Calculations on AuCuAg2F6 in P-1, no. 2 with r2SCAN shifted to the HSE06 gap yield a refractive index at 589 nm in a direction 31° from the b axis of 1.93, a refractive index n at 45° from [100] (λ = 589 nm) of 2.23 and a refractive index at 589 nm at 43° to the c axis of 2.31.
Calculations on VKTeO5 in P21/c, no. 14 with r2SCAN shifted to the HSE06 gap yield a refractive index at 589 nm for light polarized nearly perpendicular to the ab plane of 1.98, a refractive index at 589 nm for light polarized along b of 1.98 and a refractive index n at 6° from [100] (λ = 589 nm) of 2.10.
Calculations on BeHgS2 in I-42d, no. 122 with r2SCAN shifted to the HSE06 gap yield a refractive index at 589 nm (E ⊥ c) of 2.78 and a c-axis refractive index at 589 nm of 2.60.
With r2SCAN+U shifted to the HSE06 gap, we obtain for PdCrTaO6 in P42nm a refractive index at 589 nm (E ⊥ c) of 2.90 and a c-axis refractive index at 589 nm of 3.04.
Calculations on YbSnBr4 in P2/m with r2SCAN+rVV10 shifted to the HSE06 gap yield a refractive index nearly perpendicular to (100) at a wavelength of 589 nm of 2.05, a refractive index at 589 nm for light polarized along b of 2.26 and a refractive index at 589 nm at 6° to the c axis of 2.33.
With r2SCAN+rVV10 shifted to the HSE06 gap, we obtain for PH4Cl in P4/nmm, no. 129 a refractive index at 589 nm (E ⊥ c) of 1.88 and a c-axis refractive index at 589 nm of 1.91.
With r2SCAN+rVV10 shifted to the HSE06 gap, we obtain for ThAg2Rb2S4 in C2/m, no. 12 a refractive index n for 589 nm light polarised normal to (001) of 2.31, a refractive index at 589 nm for light polarized along b of 2.45 and a refractive index n along [100] at λ = 589 nm of 2.50.
Calculations on TaAgTeO6 in P-31c, no. 163 with r2SCAN shifted to the HSE06 gap yield a refractive index at 589 nm (E ⊥ c) of 2.16 and a c-axis refractive index at 589 nm of 1.99.
With r2SCAN shifted to the HSE06 gap, we obtain for Sr3Al2PuO9 in P-3m1 a refractive index at 589 nm (E ⊥ c) of 2.20 and a c-axis refractive index at 589 nm of 2.21.
Calculations on C4H8F4O2Te in C2/c, no. 15 with r2SCAN+rVV10 shifted to the HSE06 gap yield a refractive index at 589 nm for light polarized along b of 1.61, a refractive index at 589 nm at 3° to the c axis of 1.63 and a refractive index nearly perpendicular to (100) at a wavelength of 589 nm of 1.68.
Calculations on Cs2MnAsO7C in P21/m, no. 11 with r2SCAN+U shifted to the HSE06 gap yield a refractive index at 589 nm for light polarized along b of 1.60, a refractive index nearly perpendicular to (100) at a wavelength of 589 nm of 1.72 and a refractive index at 589 nm at 9° to the c axis of 1.78.
With r2SCAN shifted to the HSE06 gap, we obtain for TcSr2LiO6 in P21/c, no. 14 a refractive index n at 4° from [100] (λ = 589 nm) of 2.79, a refractive index at 589 nm for light polarized nearly perpendicular to the ab plane of 2.80 and a refractive index at 589 nm for light polarized along b of 2.81.
Calculations on MgHgS2O8 in C2/m, no. 12 with r2SCAN shifted to the HSE06 gap yield a refractive index at 589 nm for light polarized along b of 1.64, a refractive index at 589 nm at 9° to the c axis of 1.67 and a refractive index nearly perpendicular to (100) at a wavelength of 589 nm of 1.74.
With r2SCAN shifted to the HSE06 gap, we obtain for PuNa5S5 in C2/m, no. 12 a refractive index n at 29° from [100] (λ = 589 nm) of 2.03, a refractive index at 589 nm in a direction 18° from the b axis of 2.17 and a refractive index at 589 nm at 20° to the c axis of 2.43.
Calculations on Sn(AsO4)F in Pnma with r2SCAN shifted to the HSE06 gap yield a refractive index n along [100] at λ = 589 nm of 1.69, a refractive index at 589 nm for light polarized along b of 1.73 and a c-axis refractive index at 589 nm of 1.74.
With r2SCAN+rVV10 shifted to the HSE06 gap, we obtain for UCe2K3Se6 in C2/m, no. 12 a refractive index at 589 nm for light polarized along b of 2.14, a refractive index n at 3° from [100] (λ = 589 nm) of 2.15 and a refractive index at 589 nm for light polarized nearly perpendicular to the ab plane of 2.21.
With r2SCAN+rVV10 shifted to the HSE06 gap, we obtain for InCsSe2 in C2/c, no. 15 a refractive index n for 589 nm light polarised normal to (001) of 2.32, a refractive index at 589 nm for light polarized along b of 2.35 and a refractive index n along [100] at λ = 589 nm of 2.35.
With r2SCAN shifted to the HSE06 gap, we obtain for MoTiAgO6 in P1, no. 1 a refractive index n at 39° from [100] (λ = 589 nm) of 1.87, a refractive index at 589 nm at 30° to the c axis of 1.80 and a refractive index n at 60° from [100] (λ = 589 nm) of 2.35.
With r2SCAN+rVV10 shifted to the HSE06 gap, we obtain for C10H18O4 in P21/c a refractive index n at 45° from [100] (λ = 589 nm) of 1.57, a refractive index at 589 nm at 39° to the c axis of 1.60 and a refractive index at 589 nm for light polarized along b of 1.61.
With r2SCAN shifted to the HSE06 gap, we obtain for Sc2Nd2BaO7 in P42/mnm, no. 136 a refractive index at 589 nm (E ⊥ c) of 2.04 and a c-axis refractive index at 589 nm of 2.06.
With r2SCAN shifted to the HSE06 gap, we obtain for Ba3O6As in Cmc21, no. 36 a refractive index n along [100] at λ = 589 nm of 1.80, a refractive index at 589 nm for light polarized along b of 1.78 and a c-axis refractive index at 589 nm of 0.78.
With r2SCAN+U shifted to the HSE06 gap, we obtain for alluaudite-like NaCo3H2P3O12 a refractive index at 589 nm at 39° to the c axis of 1.69, a refractive index n at 15° from [100] (λ = 589 nm) of 1.70 and a refractive index at 589 nm for light polarized along b of 1.73.
Calculations on Ga2HfBr4Cl2 in C2/m with r2SCAN+rVV10 shifted to the HSE06 gap yield a refractive index n for 589 nm light polarised normal to (001) of 2.14, a refractive index at 589 nm for light polarized along b of 2.18 and a refractive index n along [100] at λ = 589 nm of 2.26.
Calculations on NpK2RbF6 in P21/c, no. 14 with r2SCAN shifted to the HSE06 gap yield a refractive index at 589 nm for light polarized nearly perpendicular to the ab plane of 1.45, a refractive index at 589 nm for light polarized along b of 1.45 and a refractive index n at 8° from [100] (λ = 589 nm) of 1.48.
Calculations on RaPm2PdO5 in P4/mbm with r2SCAN shifted to the HSE06 gap yield a refractive index at 589 nm (E ⊥ c) of 2.20 and a c-axis refractive index at 589 nm of 2.28.
With r2SCAN+rVV10 shifted to the HSE06 gap, we obtain for C13H14Co in Pc, no. 7 a refractive index at 589 nm at 33° to the c axis of 1.80, a refractive index n at 54° from [100] (λ = 589 nm) of 1.85 and a refractive index at 589 nm for light polarized along b of 1.94.
Calculations on Na5Bi(P2O7)2 in P-1 with r2SCAN shifted to the HSE06 gap yield a refractive index at 589 nm in a direction 19° from the b axis of 1.65, a refractive index n at 39° from [100] (λ = 589 nm) of 1.67 and a refractive index at 589 nm for light polarized nearly perpendicular to the ab plane of 1.68.
Calculations on Hg3Tl2S4 in C2/c, no. 15 with r2SCAN+rVV10 shifted to the HSE06 gap yield a refractive index n at 16° from [100] (λ = 589 nm) of 3.13, a refractive index at 589 nm at 41° to the c axis of 3.25 and a refractive index at 589 nm for light polarized along b of 3.38.
With r2SCAN+rVV10 shifted to the HSE06 gap, we obtain for C6H2Br2ClF in P21/c, no. 14 a refractive index n at 15° from [100] (λ = 589 nm) of 1.65, a refractive index at 589 nm for light polarized along b of 1.99 and a refractive index at 589 nm at 18° to the c axis of 2.05.
With r2SCAN+rVV10 shifted to the HSE06 gap, we obtain for CdBaGeSe4 in Ama2, no. 40 a refractive index n along [100] at λ = 589 nm of 2.48, a refractive index at 589 nm for light polarized along b of 2.54 and a c-axis refractive index at 589 nm of 2.67.
Calculations on C6H12CuN2O8 in Fdd2, no. 43 with r2SCAN+rVV10 shifted to the HSE06 gap yield a refractive index n along [100] at λ = 589 nm of 1.52, a refractive index at 589 nm for light polarized along b of 1.69 and a c-axis refractive index at 589 nm of 1.62.
With r2SCAN+rVV10 shifted to the HSE06 gap, we obtain for ScBiSe3 in R3m, no. 160 a refractive index at 589 nm (E ⊥ c) of 4.31 and a c-axis refractive index at 589 nm of 3.93.